Calculated properties

Formula & Space group & System & Method & Remark & E_surf [J/m²] \\
\hline
CaZn₂Si₂(100) & I4/mmm & 4.2-Å-thick slab & PET-MAD-S 1.6 (machine-learned potential) & - & 0.97 \\
MgSnFeF6 & C2 & (100) surface, 7.9 Å film & r2SCAN & - & 0.43 \\
Ni4Au2Sn7 & C2/m & (100) surface, 19.7 Å film & PBEsol & - & 1.00 \\
Y₄PdAg₂Ga(101̄0) & R3̄m & 4.3-Å-thick slab & PET-OMAD-S (machine-learned potential) & - & 1.12 \\
SrAgIn₂Sn(100) & I4mm & 6.9-Å-thick slab & PET-OMat-S (machine-learned potential) & - & 0.49 \\
Fe2Co & P-3m1 & (10-10) surface, 10.3 Å film & EAM (force field) & - & 1.94 \\
KLi2LuSb2 & P-3m1 & (11-20) surface, 6.9 Å film & HSEsol & doubtful: it includes the strain energy of another functional's geometry & 0.56 \\
KCNSe(010) & P2₁/c & 7.5-Å-thick slab & PBEsol & - & 0.11 \\
Nb₃Al₂(100) & P4/mbm & 17.4-Å-thick slab & HSE06 & doubtful: it includes the strain energy of another functional's geometry & 2.76 \\
Zr₄In₂N(110) & I4₁/amd & 7.8-Å-thick slab & HISS & doubtful: it includes the strain energy of another functional's geometry & 1.98 \\
Au₃Sn₃Bi(0001) & R3̄ & 12.1-Å-thick slab & r2SCAN & - & 0.44 \\
HfNb₂MoC₄(010) & C2/m & 4.7-Å-thick slab & PBEsol & - & 3.36 \\
AgCd₂GaSe₄(010) & Cm & 10.4-Å-thick slab & r2SCAN+D4 & doubtful: it includes the strain energy of another functional's geometry & 0.36 \\
CaScAu₄(110) & P4/mmm & 10.1-Å-thick slab & r2SCAN+rVV10+SOC & doubtful: it includes the strain energy of another functional's geometry & 1.09 \\
Au₃Cu₂Ge(110) & P4/mmm & 8.8-Å-thick slab & r2SCAN+SOC & doubtful: it includes the strain energy of another functional's geometry & 0.91 \\
InGa₃PSb₃(010) & P1 & 4.3-Å-thick slab & PET-OMAD-S (machine-learned potential) & - & 0.42 \\
SrFeRhAs₂(100) & I4̄m2 & 7.9-Å-thick slab & r2SCAN+rVV10 & doubtful: it includes the strain energy of another functional's geometry & 0.96 \\
La4PdAg3 & P4/mmm & (110) surface, 7.9 Å film & AM05 & doubtful: it includes the strain energy of another functional's geometry & 0.95 \\
Ta₂W₂VC₅(110) & I4/mmm & 8.7-Å-thick slab & r2SCAN & - & 1.36 \\
LaZnAs2 & P4/nmm & (100) surface, 4.1 Å film & r2SCAN & - & 0.73 \\
BaNiSi(100) & P4/nmm & 10.0-Å-thick slab & r2SCAN & - & 0.80 \\
TiNiSi(101̄0) & P6̄2m & 5.2-Å-thick slab & r2SCAN & - & 2.80 \\
Ir₃CuZn₄(100) & I4/mmm & 6.3-Å-thick slab & PBEsol & - & 1.91 \\
BaCuGa₃(100) & I4mm & 4.4-Å-thick slab & r2SCAN+D3(BJ)-ATM & - & 0.96 \\